First-principles data

the aqueous oxidation of the Si-Si bond of Si(SiH3)2(OH)-SiH3 (a cluster model of silicon) by Br2, 3 further explicit waters, etchant at 1 mol/L, one-step oxidation by r²SCAN-D4/SMD//B3LYP-D4 (remark: this method missed its lab check) => Gibbs energy of the transition state relative to the separated reactants (2 Si-Br bonds form, Si-Si breaks and Br-Br breaks, 25 °C) 40.7 kJ/mol, G(product complex) − G(separated reactants) at 25 °C -305.3 kJ/mol